{"formula": "Rh₆Mn₆ScLaP₈", "sg": "P6̄m2, No. 187", "xc": "DFT (r2SCAN)", "remark": "doubtful: it includes the strain energy of another functional's geometry", "energy of mixing ΔE_mix (reference states: ScMn₃Rh₃P₄ and LaMn₃Rh₃P₄, both in space group P6̄m2) [meV per atom]": 3.842}